PET-OMAD-S (machine-learned potential) predicts that Ta$_{2}$Nb$_{2}$VMoN$_{6}$ [P$\bar{6}$] (uniaxial [0001] strain of +1%) has a strain-induced change in total energy of 1.663 meV/atom and a uniaxial stress (+ tensile, − compressive) of 5.011 GPa.
MACE-MPA-0 (machine-learned potential) predicts that YCo$_{5}$ [P6/mmm] ((10$\bar{1}$0) biaxial strain, ε$_{∥}$ = -1.5%, ε$_{⊥}$ = 0) has a strain-induced change in total energy of 7.082 meV/atom and a mean in-plane normal stress in the tension-positive convention of -5.722 GPa.
PBE predicts that Zn$_{2}$SnO$_{4}$ [Pbam] (biaxial ε$_{∥}$ = -0.5%, (001) plane) has a strain-induced change in total energy of 0.606 meV/atom and a mean in-plane normal stress in the tension-positive convention of -1.204 GPa.
PET-OMat-S (machine-learned potential) gives Bi$_{2}$FeAlO$_{6}$ [R3] (biaxial ε$_{∥}$ = +1%, (0001) plane) (remark: not the ground state) a strain-induced change in total energy of 2.516 meV/atom and a mean in-plane normal stress in the tension-positive convention of 3.247 GPa.
EAM (force field) predicts that CoNiCu [P3m1] (uniaxial [11$\bar{2}$0] strain of -0.8%) has a strain-induced change in total energy of 0.452 meV/atom and a uniaxial stress (+ tensile, − compressive) of -1.640 GPa.
PBEsol predicts that Y$_{3}$Sc$_{2}$GaN$_{6}$ [P3m1] (biaxial ε$_{∥}$ = +0.8%, (11$\bar{2}$0) plane) has a strain-induced change in total energy of 1.745 meV/atom and a mean in-plane normal stress in the tension-positive convention of 2.894 GPa.
MACE-MPA-0 (machine-learned potential) predicts that InAlN$_{2}$ [Cm] (biaxial ε$_{∥}$ = +1.6%, (001) plane) has a strain-induced change in total energy of 4.763 meV/atom and a mean in-plane normal stress in the tension-positive convention of 3.558 GPa.
PBEsol gives MgCdTe$_{2}$ [P$\bar{4}$m2] (uniaxial [001] strain of -0.8%) a strain-induced change in total energy of 0.141 meV/atom and a uniaxial stress (+ tensile, − compressive) of -0.169 GPa.
PET-OMAD-S (machine-learned potential) predicts that SnGeO$_{4}$ [P2/c] (biaxial ε$_{∥}$ = -2.4%, (100) plane) has a strain-induced change in total energy of 12.03 meV/atom and a mean in-plane normal stress in the tension-positive convention of -7.774 GPa.
PBE+D3(BJ) predicts that hcp Zn (uniaxial [0001] strain of -2%) (remark: doubtful) has a strain-induced change in total energy of 2.397 meV/atom.
PBEsol gives Sb$_{2}$O$_{3}$ [Pccn] ((001) biaxial strain, ε$_{∥}$ = +4.5%, ε$_{⊥}$ = 0) (remark: doubtful) a strain-induced change in total energy of 13.13 meV/atom.
PBEsol predicts that defect chalcopyrite CdAl$_{2}$Se$_{4}$ (biaxial ε$_{∥}$ = +0.8%, (001) plane) has a strain-induced change in total energy of 0.349 meV/atom and a mean in-plane normal stress in the tension-positive convention of 0.315 GPa.
PET-MAD-S 1.6 (machine-learned potential) gives ZrTi3O8 [C2/m] (+2% biaxial strain in the (001) plane, other dimensions held) a strain-induced change in total energy of 13.77 meV/atom and a mean in-plane normal stress in the tension-positive convention of 9.735 GPa.
LDA gives In$_{2}$Ga$_{2}$NAs$_{3}$ [Pm] ((100) biaxial strain, ε$_{∥}$ = +1%, ε$_{⊥}$ = 0) a strain-induced change in total energy of 2.307 meV/atom and a mean in-plane normal stress in the tension-positive convention of 1.691 GPa.
MEAM (force field) predicts that B2 NiAl [Pm-3m] (+3% shear strain between [110] and [001]) has a strain-induced change in total energy of 4.114 meV/atom and a shearing stress of 3.703 GPa.
PBE gives gamma-TeO$_{2}$ (biaxial ε$_{∥}$ = +0.75%, (001) plane) a strain-induced change in total energy of 0.015 meV/atom and a mean in-plane normal stress in the tension-positive convention of 0.269 GPa.
PET-OMat-S+D3(BJ) (machine-learned potential) gives In3GaSe4 [Pm] (-3.6% uniaxial strain along [100], other dimensions held) a strain-induced change in total energy of 8.056 meV/atom and a uniaxial stress (+ tensile, − compressive) of -2.635 GPa.
PET-MAD-S 1.6 (machine-learned potential) gives Sn2Ge2SSe3 [R-3m] (+2.4% biaxial strain in the (0001) plane) a strain-induced change in total energy of 6.799 meV/atom and a mean in-plane normal stress in the tension-positive convention of 1.869 GPa.
SevenNet-0 (machine-learned potential) predicts that LaAlSi [I4$_{1}$md] (biaxial ε$_{∥}$ = +1.2%, (001) plane) has a strain-induced change in total energy of 2.143 meV/atom and a mean in-plane normal stress in the tension-positive convention of 1.202 GPa.
r2SCAN predicts that SrCaTi$_{2}$O$_{6}$ [I$\bar{4}$2m] (uniaxial [110] strain of -0.5%) has a strain-induced change in total energy of 0.310 meV/atom and a uniaxial stress (+ tensile, − compressive) of -1.383 GPa.
MACE-MPA-0 (machine-learned potential) predicts that Rb$_{2}$TeCl$_{3}$Br$_{3}$ [R3m] (+4.5% axial strain along [11$\bar{2}$0] at fixed cross-section) has a strain-induced change in total energy of 0.301 meV/atom and a uniaxial stress (+ tensile, − compressive) of 0.554 GPa.
rigid-ion Morse (force field) gives MgZn$_{4}$O$_{5}$ [C2/m] (biaxial ε$_{∥}$ = -1.5%, (001) plane) a strain-induced change in total energy of 4.983 meV/atom and a mean in-plane normal stress in the tension-positive convention of -5.989 GPa.
PBE predicts that In$_{2}$Hf$_{2}$O$_{7}$ [C2/m] (under +1.5% shear between [010] and [100]) (remark: doubtful: the cell may not be fully relaxed) has a strain-induced change in total energy of 0.366 meV/atom and a shearing stress of 0.499 GPa.
PET-OMat-S (machine-learned potential) predicts that Sn3Ge3N8 [R3] (-0.8% biaxial strain in the (0001) plane) has a strain-induced change in total energy of 1.266 meV/atom and a mean in-plane normal stress in the tension-positive convention of -1.878 GPa.